Q: What does r2SCAN give for KSrCO3F (P-6m2)?
A: The electron effective mass is 0.61 m_e.

Q: What does PBEsol give for orthorhombic CdAgPO₄ (Cmcm, #63) (-1% (001) biaxial strain)?
A: The hole mass (harmonic mean over directions) is 1.454 m_e, the energy relative to the unstrained cell is 1.407 meV/atom and the mean in-plane stress, positive in tension is -1.606 GPa.

Q: What does r2SCAN+D4 give for orthorhombic KBeN (Cmce, #64)?
A: The calculated smallest direct gap is 2.101 eV.

Task: estimate the PBE result for rhombohedral Li₂TaNbO₆ (R3̄, #148) ((101̄0)-plane biaxial strain: +2%, cell clamped out of plane).
Answer: calculated band gap 2.64 eV